Simulation summary

With r2SCAN shifted to the HSE06 gap, we obtain for ClOSb in No. 14 a refractive index at long wavelengths of 2.02, an electronic permittivity of 4.10, a refractive index at 589 nm of 2.09, a birefringence at long wavelengths of 0.068, a birefringence at 589 nm of 0.081 and a Abbe number of 21. With r2SCAN+rVV10 shifted to the HSE06 gap, we obtain for Hg2NpO4 (mercury neptunium oxide) in No. 2 a refractive index at long wavelengths of 2.54, an electronic permittivity of 6.47, a refractive index at 589 nm of 2.96, a birefringence at long wavelengths of 0.605, a birefringence at 589 nm of 0.750 and an onset of direct absorption at 1 per μm of 2.11 eV. Calculations on RbInSnCl6 (rubidium indium tin chloride) in No. 149 with r2SCAN+rVV10 shifted to the HSE06 gap yield a refractive index at long wavelengths of 1.79, an electronic permittivity of 3.19, a refractive index at 589 nm of 1.83, a birefringence at long wavelengths of 0.044, a birefringence at 589 nm of 0.048 and a Abbe number of 23. With r2SCAN+rVV10 shifted to the HSE06 gap, we obtain for As2Ba3S8 in No. 164 a refractive index at long wavelengths of 2.29, an electronic permittivity of 5.23, a refractive index at 589 nm of 2.40, a birefringence at long wavelengths of 0.032, a birefringence at 589 nm of 0.008 and an onset of direct absorption at 1 per μm of 2.68 eV. In the lab, Ca5(PO4)3Cl (P63/m) shows a refractive index of 1.6684 (chlorapatite, hexagonal, at 589 nm, in the basal plane, synthetic). In the lab, Ca5(PO4)3Cl (chlorapatite) shows a size of the birefringence of 0.0009 (at 589 nm, synthetic). With r2SCAN shifted to the HSE06 gap, we obtain for Ca5(PO4)3Cl in P63/m a refractive index at long wavelengths of 1.69, an electronic permittivity of 2.85, a refractive index at 589 nm of 1.70, a birefringence at long wavelengths of 0.010, a birefringence at 589 nm of 0.010 and a Abbe number of 68. With r2SCAN+rVV10 shifted to the HSE06 gap, we obtain for CaSnSe3 (calcium tin selenide) in No. 148 a refractive index at long wavelengths of 2.79, an electronic permittivity of 7.79, a refractive index at 589 nm of 3.55, a birefringence at long wavelengths of 0.071, a birefringence at 589 nm of 0.061 and an onset of direct absorption at 1 per μm of 1.85 eV. Calculations on C10H5ClF2N2OS in No. 2 with r2SCAN+rVV10 shifted to the HSE06 gap yield a refractive index at long wavelengths of 1.84, an electronic permittivity of 3.40, a refractive index at 589 nm of 1.91, a birefringence at long wavelengths of 0.520, a birefringence at 589 nm of 0.613 and a Abbe number of 16. Calculations on Cu3SnP7 (copper tin phosphide) in No. 11 with r2SCAN shifted to the HSE06 gap yield a refractive index at long wavelengths of 3.87, an electronic permittivity of 15.0, a refractive index at 589 nm of 5.04, a birefringence at long wavelengths of 0.271, a birefringence at 589 nm of 0.878 and an onset of direct absorption at 1 per μm of 1.56 eV.